{"compound": "α-Al2O3(0001), hydroxylated, 15.3 bridging OH groups/nm²", "system": "reaction O-H* + O-SiH2Cl* → (O)2SiH2* + HCl (later ligand exchange; following O-H* + SiH2Cl2 → O-SiH2Cl* + HCl; the grafted Si is bonded to one O of the surface), 1.37 nm² cell", "method": "transition-state theory on rev-vdW-DF2//r2SCAN+rVV10", "remark": "r2SCAN+rVV10 missed its lab check on barriers; the products lie above the transition state", "log10 k (k in s⁻¹) at 100 °C": 5.9, "log10 k (k in s⁻¹) at 200 °C": 7.2, "log10 k (k in s⁻¹) at 300 °C": 8.1, "log10 k (k in s⁻¹) at 400 °C": 8.7}
{"compound": "the gas-phase dissociative electron attachment e⁻ + C2H3F → CH2=CF + H⁻", "system": "parent molecule: fluoroethylene", "method": "B2GP-PLYP-D3(BJ)//ωB97X-D3(BJ)", "remark": "not checked against measurements", "reaction threshold energy from thermochemistry at 0 K [eV]": 4.22}
{"compound": "wurtzite GaN in which Mg replaces 18.8% of the cations and 6.25% of the N sites are left vacant for charge compensation", "system": "stress-free, one quasi-random Ga39Mg9N45 cell", "method": "DFT (r2SCAN)", "remark": "not checked against measurements", "c-axis longitudinal speed of sound under open-circuit conditions [km/s]": 7.63}
{"compound": "α-quartz SiO2", "space_group": "P3221", "system": "Ag on Si's site, in its lowest form at each charge", "method": "HSEsol", "remark": "the supercell may bias an open shell's anisotropy; not checked against measurements", "strain derivative of the defect formation energy, dE_f/dε, for biaxial tension in the (001) plane, q = -2, EF at the VBM [meV/%]": -106, "rate of change of the formation energy with uniaxial-stress tensile strain along [100], q = -2, Fermi energy at the valence band edge, lowest value over orientations [meV/%]": -58, "strain coefficient of the formation energy (tension positive) for uniaxial loading along [100] with free lateral relaxation, most positive over orientations, charge -2, Fermi level at EV [meV/%]": -25}
{"compound": "amorphous In-Ga-Zn oxide (In:Ga:Zn = 4:2:3)", "system": "O atom (bonded to 2 In and 2 Zn; 3.02 Å from the defect) at an O vacancy (charge +2; the missing O was bonded to 1 In, 1 Ga and 1 Zn; nearest metals Zn at 2.1 Å, Ga at 2.4 Å, In at 2.5 Å, In at 3.0 Å and Zn at 3.0 Å)", "method": "DFT (r2SCAN)", "remark": "such values missed their lab check; a learned potential made the glass; the sign means little, as η is near 1", "¹⁷O NMR quadrupolar coupling parameter C_Q [MHz]": 2.42, "EFG tensor asymmetry": 0.97}
{"compound": "low-density a-InGaZnO4 (ρ = 5.24 g/cm³)", "system": "O atom (bonded to 1 In and 2 Zn; 3.00 Å from the defect) at an O vacancy (charge +2; the missing O was bonded to 1 In and 2 Ga; nearest metals Ga at 1.9 Å, Ga at 2.0 Å, In at 2.6 Å, In at 3.0 Å and Zn at 3.5 Å)", "method": "HSE06 on r2SCAN geometries", "remark": "such values missed their lab check; a learned potential made the glass", "¹⁷O NMR quadrupolar coupling parameter C_Q [MHz]": 5.91}
{"compound": "cubic NaLuPd6O8", "space_group": "No. 200", "system": "r2SCAN structure", "method": "LAK", "remark": "it has a gap, or nearly one, in some functional, so may be no metal", "ρλ at constant λ [×10⁻¹⁶ Ω m²]": 109}
{"compound": "isolated neutral Al–Pt atom pair", "system": "lowest electronic state found, relative to the separate atoms", "method": "scalar-relativistic r2SCAN", "remark": "not checked against measurements; lacks spin-orbit coupling, which matters here", "interatomic potential at 0.9 Å [eV]": 183.8, "interatomic potential at 1 Å [eV]": 116.1, "interatomic potential at 1.1 Å [eV]": 71.75, "interatomic potential at 1.2 Å [eV]": 43.92, "interatomic potential at 1.3 Å [eV]": 26.26, "interatomic potential at 1.4 Å [eV]": 14.89}
{"compound": "Ru(cyclo-C(CHCH3)CHCHCHCHCH)(CH2CHCHCH2)* → Ru(CH2CHCHCH2)* + cyclo-C(CHCH3)CHCHCHCHCH* on Ru(10-11)", "method": "harmonic transition-state theory on RPBE//rev-vdW-DF2", "remark": "a bond is so stretched that an adsorbate may be little more than its pieces; no saddle, and the path may rise further", "log₁₀ of the forward rate constant kf (s⁻¹) at 200 °C": 11.0, "log₁₀ of the forward rate constant kf (s⁻¹) at 300 °C": 11.3, "log₁₀ of the forward rate constant kf (s⁻¹) at 400 °C": 11.5}
{"compound": "beta-Si3N4", "space_group": "No. 176", "system": "antimony on the silicon site, net spin 1 μB at charge 0 and 0 μB at charge -1, in a metastable form at charge -1", "method": "hybrid DFT (HSE06)", "remark": "one charge is never the lowest (negative U); such energies were too low in their lab check", "classical (Franck-Condon) emission energy for radiative electron capture at charge 0 [eV]": 1.01, "vertical electron photoionization energy of the defect in charge state -1 [eV]": 3.29, "photon energy of vertical emission on hole capture at charge -1, if radiative [eV]": 2.47, "vertical photoionisation energy for hole release from charge state 0 [eV]": 4.76}
{"compound": "cubic diamond (C)", "system": "interstitial tungsten, neutral, 1e20 defects/cm³", "method": "r2SCAN + T-matrix and Boltzmann transport", "remark": "this method missed its lab check", "lattice thermal conductivity κL at 300 K for a boundary mean free path of 20 nm [W/(m K)]": 56.5, "lattice thermal conductivity κL at 300 K for a boundary mean free path of 100 nm [W/(m K)]": 135, "lattice thermal conductivity κL at 300 K for a boundary mean free path of 1000 nm [W/(m K)]": 223}
{"compound": "near-interface Si dangling bond with two C and one N back-bonds at nitrided SiO2 on 4H-SiC(11-20)", "system": "0.6 Å into the 4H-SiC from interface 1, total charge 0, reaction: Si-H + H′2 → Si-H′ + HH′", "method": "HISS", "remark": "one path at one site in one model; an end point may not be fully relaxed; the path dips below its start; the same calculation in HSE06 missed its lab check", "energy barrier from the initial state to the transition state [eV]": 2.33, "reaction energy (negative = exothermic) [eV]": 0.33}
{"compound": "wurtzite ZnO", "space_group": "P63mc", "system": "N on O's site next to a vacancy of O, charge 0, spin 1/2, about Cs symmetry, nucleus: O with 4 Zn at 1.94 to 1.99 Å, 1.94 Å from the atom with the most spin, mean of 2 alike, the lower in isotropic coupling's size of 2 such", "method": "DD-PBE0 on HSE06 geometries", "remark": "this charge is never the stable one", "¹⁷O isotropic hyperfine coupling constant [MHz]": -15.0, "A_dip(¹⁷O) (A∥ = A_iso + 2A_dip) [MHz]": -3.38, "e²qQ/h for ¹⁷O [MHz]": -0.91, "net spin within the atom's Voronoi cell [electrons]": 0.022}
{"compound": "bcc Mo(110) / 3 atomic planes of O-terminated monoclinic MoO2(010) / bcc Mo(110) junction", "system": "listed from the bottom up, matched at 12:3:12 surface cells, strained by up to 2.8%, each crystal's close-packed rows turned from the last one's by 12° then 12°", "method": "DFT (PBEsol)", "remark": "the same calculation in r2SCAN missed its lab check; an idealized interface; a layer is distorted or partly rebuilt; a lower structure may exist", "adhesion energy per unit area at the upper Mo/MoO2 interface [J/m2]": 3.38}
{"compound": "isolated neutral Li–Ne atom pair", "system": "lowest electronic state found, spin-unrestricted", "method": "scalar-relativistic r2SCAN", "net number of unpaired electrons at 0.25 Å": 1, "net number of unpaired electrons at 0.3 Å": 1, "net number of unpaired electrons at 0.35 Å": 1, "net number of unpaired electrons at 0.4 Å": 1, "net number of unpaired electrons at 0.45 Å": 1, "net number of unpaired electrons at 0.5 Å": 1}
{"compound": "a shorted capacitor of tetragonal (P4mm) BaTiO3 (001) between Pt(001) electrodes", "system": "9 cation planes thick, ending in BaO, fcc Pt strained to fit the film, abrupt single-domain model", "method": "r2SCAN+rVV10", "remark": "not checked against measurements; the film is so thin that its interfaces distort its middle", "fraction of the bulk out-of-plane polarization retained at the center of the film [%]": 120}
{"compound": "reactant complex of the gas-phase ligand exchange Mo(CH2CHCH2)Cp(CO)2 + AlH3 → MoH(CH2CHCH2)(CO)2 + AlH2Cp", "system": "singlet", "method": "ωB97X-D3(BJ)", "Al–C distance (bond formed in the reaction) [Å]": 4.00, "Al–C Mayer BO (bond made in the reaction)": 0.00}
{"compound": "a-InGaZnO (In:Ga:Zn = 3:1:2)", "system": "O atom (bonded to 4 In; 2.83 Å from the defect) at interstitial H (charge -1; as H on metal; nearest metals In at 1.8 Å, In at 2.0 Å, In at 2.8 Å, In at 3.0 Å and In at 3.4 Å)", "method": "DFT (r2SCAN)", "remark": "such values missed their lab check; a learned potential made the glass; usually not the lowest form at this charge; includes a lasting rearrangement of the glass; the sign means little, as η is near 1", "¹⁷O NMR quadrupolar coupling parameter C_Q [MHz]": -2.50, "EFG tensor asymmetry": 0.99}
{"compound": "near-interface C_O with added H in a-SiO2/a-InGaZnO4 (model 2)", "system": "1.7 Å into the amorphous SiO2 from interface 1", "method": "HISS", "remark": "one site in one model; the passivant doesn't stay bonded at the defect; includes a wider rearrangement of the stack; the same calculation in HSE06 missed its lab check", "(+3/+1) charge transition level above the a-InGaZnO4 VBM [eV]": 1.76}
{"compound": "OH⁻-induced splitting of Si(OH)3-OSiH3 (SiO2 model cluster) at its Si–O bond under aqueous conditions", "system": "4 further explicit waters, etchant at 1 mol/L, associative path", "method": "LC-ωPBE-D3(BJ)/SMD//B3LYP-D4", "remark": "this method missed its lab check", "relative Gibbs energy of the pre-reactive complex (25 °C, separated reactants as zero) [kJ mol⁻¹]": -20.3, "ΔG_TS1 referenced to the separate reactants (Si–O bond making and H transfer, T = 25 °C) [kJ mol⁻¹]": 47.0, "relative Gibbs energy of the intermediate adduct (25 °C, separated reactants taken as zero) [kJ mol⁻¹]": 8.2, "ΔG(isolated reactants → transition state 2) for cleavage of the Si–O bond at 25 °C [kJ mol⁻¹]": 33.2, "G(product complex) − G(separated reactants) at 25 °C [kJ mol⁻¹]": -12.8}
{"compound": "cyclic adsorbate cyclo[CCCH2CHCCHCHCH2] on a Rh(211) slab", "method": "RPBE//rev-vdW-DF2", "remark": "the same calculation in rev-vdW-DF2 missed its lab check", "formation energy relative to CH4(g) and H2(g) [eV]": 10.68}
{"compound": "HBr/Ge(100) at a coverage of 6.3 HBr per nm², starting from the clean p(2×2) buckled-dimer surface", "system": "1.28 nm² cell", "method": "r2SCAN+rVV10", "remark": "a rebuilt layer, which a real surface needn't reach", "number of back bonds broken in the simulation cell": 6}
{"compound": "stack of α-In2Se3 (fourfold side up), α-In2Se3 (fourfold side down) and α-In2Se3 (fourfold side down) (bottom to top) in AcBbA BaAcB AbBcA stacking", "system": "sites lettered from the bottom, anions in capitals", "method": "r2SCAN+rVV10", "remark": "not checked against measurements; rough, as the gap is nearly or fully closed", "valence band edge relative to the vacuum level above the top surface (at 0.30 of the distance from Γ to M) [eV]": -6.707, "projected weight of the highest-energy valence band state on layer 1 from the bottom [%]": 0.00, "projected weight of the highest-energy valence band state on layer 2 from the bottom [%]": 0.00, "projected weight of the highest-energy valence band state on layer 3 from the bottom [%]": 100, "E_CBM(Γ) − E_vac (top side) [eV]": -6.689, "CBM weight on layer 1 from the bottom [%]": 42}
{"compound": "Cl-adsorbed Ir(111) (θ = 7.9 Cl/nm², initially adsorbate-free surface)", "system": "removal of one surface atom as IrCl(g), 0.76 nm² cell", "method": "rev-vdW-DF2//r2SCAN+rVV10", "remark": "not checked against measurements; an upper bound", "ΔE_removal at the most favorable site found, with any ligands drawn from the surface [eV]": 7.17}
{"compound": "tetragonal (P42/nmc) ZrO2 with Gd on 6.25% of the cation sites, Ga on 6.25% of the cation sites and compensating vacancies on 3.12% of the O sites", "system": "stress-free, one quasi-random Zr28Gd2Ga2O62 cell", "method": "r2SCAN+rVV10", "calculated density [g/cm³]": 6.183, "effective polar-mode frequency [1/cm]": 259}
{"compound": "O vacancy binding two H atoms in amorphous In-Zn-O (In:Zn = 1:5)", "system": "Fermi level at the conduction band minimum, against ½O2 and ½H2", "method": "DD-PBE0", "remark": "a learned potential made the glass; not checked against measurements", "standard deviation of the defect formation energy across sites (q = +2) [eV]": 0.42, "standard deviation of the defect formation energy across sites (q = 0) [eV]": 0.36}
{"compound": "tetragonal MoSi2", "space_group": "No. 139", "system": "silver interstitial migration", "method": "PBEsol on r2SCAN geometries", "remark": "not checked against measurements; may not be converged with the cell's size", "E_sol of Ag at the highest saddle point (μ_Ag = E_bulk) [eV]": 9.02}
{"compound": "cubic Cu", "space_group": "No. 225", "system": "S bound to a monovacancy, vacancies in equilibrium, under 1 bar each of H2S and H2, if no compound forms", "method": "RPBE on rescaled r2SCAN geometries", "remark": "not checked against measurements", "common logarithm of the equilibrium S-to-host atom ratio in solid solution at 100 °C": -16.2, "common logarithm of the equilibrium S-to-host atom ratio in solid solution at 400 °C": -9.6, "common logarithm of the equilibrium S-to-host atom ratio in solid solution at 800 °C": -6.4}
{"compound": "hydrogen-covered Si(001)-(2×1) surface, apart from the reaction site, with one antimony atom directly underneath that site", "system": "reaction Cl* + H* → HCl(g) (recombinative desorption) at the two atoms of one dimer (Si-Cl and Si-H), 2.36 nm² cell", "method": "transition-state theory on HSE06-D3(BJ)//r2SCAN+rVV10", "remark": "r2SCAN+rVV10 missed its lab check on barriers", "log10 k (k in s⁻¹) at 400 °C": -0.8, "log10 k (k in s⁻¹) at 600 °C": 2.5, "log10 k (k in s⁻¹) at 800 °C": 4.6, "log10 k (k in s⁻¹) at 1000 °C": 6.1}
{"compound": "an O vacancy with added NH near the interface of amorphous Al2O3 on amorphous InGaZnO4", "system": "0.4 Å into the amorphous Al2O3 from interface 2", "method": "hybrid DFT (HSE06)", "remark": "one site in one model; the passivant doesn't stay bonded at the defect; this method missed its lab check", "isotropic N-14 hyperfine coupling constant of the atom with the largest spin density, charge state +4 [MHz]": 19.9}
{"compound": "the gas-phase reaction AgCl → Ag + Cl", "method": "a collision-limit estimate on CCSD(T)//PBE0-D3(BJ)", "remark": "not checked against measurements", "maximum possible log10 k∞ at 200 °C, k∞ in s⁻¹": -18.8, "maximum possible log10 k∞ at 300 °C, k∞ in s⁻¹": -13.0, "maximum possible log10 k∞ at 400 °C, k∞ in s⁻¹": -8.9}
{"compound": "Li2Rh3B2", "space_group": "Pbam", "system": "r2SCAN structure, axes c < a < b", "method": "DFT (PBEsol)", "ballistic conductance per unit area across the (001) plane [×10¹⁵ S/m²]": 0.389, "ballistic conductance per unit area across the (100) plane [×10¹⁵ S/m²]": 0.326, "ballistic conductance per unit area across the (010) plane [×10¹⁵ S/m²]": 0.288, "ballistic conductance per unit area across the (110) plane [×10¹⁵ S/m²]": 0.312, "ballistic conductance per unit area across the (101) plane [×10¹⁵ S/m²]": 0.369, "ballistic conductance per unit area across the (011) plane [×10¹⁵ S/m²]": 0.376}